Simulation summary

formula  space group  system  functional  remark  formation energy from the elements [eV per atom]  lab value
rhombohedral TiSHCl  R3m  -  RPA@r2SCAN  -  -1.19  -
tetragonal Mo<sub>2</sub>RhCo  P4/mmm  -  LDA  -  -0.11  -
trigonal Co<sub>3</sub>Ni<sub>5</sub>Sn<sub>4</sub>  P3m1  -  PBEsol  -  -0.10  -
trigonal Hf<sub>3</sub>TiBi<sub>2</sub>As<sub>2</sub>  P-3m1  P-3m1-type order, 0% pairs of dissimilar atoms  PET-MAD-S 1.6 (machine-learned potential)  -  -0.72  -
trigonal W<sub>5</sub>Se<sub>6</sub>Te<sub>4</sub>  P-3m1  -  rVV10  -  -0.03  -
trigonal Cr<sub>2</sub>Ga<sub>2</sub>Se<sub>5</sub>  P-3m1  -  HSE06  doubtful: it includes the strain energy of another functional's geometry  -0.69  -
HfNb2Si2C5  R3m  -  r2SCAN  -  -0.07  -
tetragonal Au<sub>2</sub>CdZn  P4/mmm  -  SevenNet-l3i5 (machine-learned potential)  doubtful: it relaxed to a cell whose proportions differ from the given one's by over 8%  -0.21  -
trigonal W<sub>2</sub>Ru  P-3m1  -  MACE-MPA-0 (machine-learned potential)  -  0.18  -
tetragonal Ir<sub>2</sub>NiCuAl<sub>2</sub>  P4mm  -  mBEEF  doubtful: it includes the strain energy of another functional's geometry  -0.59  -
cubic HfZrAl<sub>4</sub>  F-43m  -  RPA@r2SCAN  -  -0.50  -
tetragonal Cd<sub>3</sub>Hg<sub>2</sub>S<sub>3</sub>Te<sub>2</sub>  I-4m2  -  MS2  doubtful: it includes the strain energy of another functional's geometry  -0.35  -
rhombohedral CoCuAl<sub>12</sub>  R-3  -  MACE-MPA-0 (machine-learned potential)  -  -0.05  -
NiRuPtSi3  Pm  -  HSE06  -  -0.64  -
trigonal Nb<sub>2</sub>Ti<sub>3</sub>Mo<sub>4</sub>  P-3m1  -  MACE-MPA-0 (machine-learned potential)  -  -0.12  -
GdC2  C2/m  -  PBEsol  -  -0.30  GdC2 (I4/mmm): formation enthalpy = -25 kcal/mol, or -0.361 eV/atom (298 K)
tetragonal MgAg<sub>2</sub>Sn  P4/mmm  -  PET-OMAD-S (machine-learned potential)  -  -0.15  -
tetragonal ZrScTi<sub>2</sub>Ni<sub>8</sub>Zn<sub>4</sub>  I4/mmm  -  r2SCAN  -  -0.41  -
monoclinic InPO  C2/m  -  HSE06+D3(BJ)  doubtful: it includes the strain energy of another functional's geometry  -0.69  -
hexagonal SrH<sub>2</sub>  P6<sub>3</sub>/mmc  -  r2SCAN  -  -0.62  SrH2 (distorted PbCl2 type, Pnma): formation enthalpy = -0.611 eV/atom
tetragonal HfCuSiAs  P4/nmm  -  r2SCAN  -  -0.59  -
VIr4Co3  I4/mmm  -  PBEsol  -  -0.18  -
PtCoAl  C2/m  -  LDA  doubtful: it includes the strain energy of another functional's geometry  -0.59  -
tetragonal Sr<sub>2</sub>FeTaO<sub>6</sub>  P4/mmm  -  r2SCAN  -  -2.93  -